First-principles data

- hexagonal Sc<sub>6</sub>ZrGe (No. 187): r²SCAN formation energy per atom -0.1 eV/atom
- monoclinic Ba<sub>2</sub>SrWO<sub>6</sub> (No. 14): HSE calculated direct band gap 4.48 eV
- orthorhombic NbReSi (No. 62): GGA-PBE density ρ 11.04 g cm⁻³, E<sub>hull</sub> (compound itself excluded from the hull) 86 meV per atom, cohesive energy (E<sub>coh</sub>) 6.89 eV/atom, D(E<sub>F</sub>) 0.70 per eV per atom
- triclinic C<sub>2</sub>H<sub>6</sub>O<sub>2</sub>Se (No. 2): r2SCAN+D4 formation energy per atom -0.4 eV/atom
- orthorhombic Au<sub>2</sub>ICl (No. 35): r2SCAN+rVV10 density ρ 8.13 g cm⁻³, cohesive energy (E<sub>coh</sub>) 2.76 eV/atom
- UAsSe (P4/nmm): r2SCAN+rVV10 density ρ 9.52 g cm⁻³, E<sub>hull</sub> (compound itself excluded from the hull) -85 meV per atom, cohesive energy (E<sub>coh</sub>) 5.24 eV/atom, D(E<sub>F</sub>) 0.53 per eV per atom [lab value: density 9.831 g/cm³ (PbFCl type, X-ray diffraction)]
- vacancy-ordered double perovskite Rb<sub>2</sub>PdBr<sub>6</sub>: r2SCAN+rVV10 density ρ 4.59 g cm⁻³, E<sub>hull</sub> (compound itself excluded from the hull) -82 meV per atom, cohesive energy (E<sub>coh</sub>) 2.82 eV/atom
- tetragonal Cs<sub>5</sub>Rb<sub>2</sub>Ni<sub>2</sub>F<sub>11</sub> (No. 107): r2SCAN+U site magnetic moment (max.) 1.74 Bohr magnetons, J<sub>s</sub> 0.00 T
- orthorhombic Cr<sub>5</sub>F<sub>11</sub> (No. 38): r2SCAN+U net magnetization 0.0 μB per atom
- tetragonal Tl<sub>2</sub>CoPdF<sub>6</sub> (No. 123): r2SCAN+U fit to orders Curie-Weiss temperature from energy mapping -443 K, molecular-field Néel point (fit to ordered spin states) 1040 K
- orthorhombic RhO(OH) (No. 19): r2SCAN+D4 calculated direct band gap 1.40 eV
- hexagonal TiS (No. 187): r²SCAN density ρ 4.47 g cm⁻³, cohesive energy (E<sub>coh</sub>) 5.47 eV/atom, D(E<sub>F</sub>) 0.15 per eV per atom [lab value: TiS (P63/mmc): density 4.46 g/cm³]